Within HSE, As2 Ga5 Sb3 in I-4m2, no. 119 (uniaxial [110] strain of +2.4%) is found to have a calculated energy band gap of 0.64 eV. pyrite platinum pernitride (-1.5% (111) biaxial strain) was studied in HSE, where its calculated energy band gap equals 2.70 eV.